crystal & symmetry & functional & 400–700 nm absorption cross section per volume of a sphere in water in the small-particle limit [μm²/μm³] & 700–1350 nm absorption cross section per volume of a sphere in water in the small-particle limit [μm²/μm³] \\
\hline
YScSb2 & R-3m & r²SCAN+rVV10 & 13 & 4.5 \\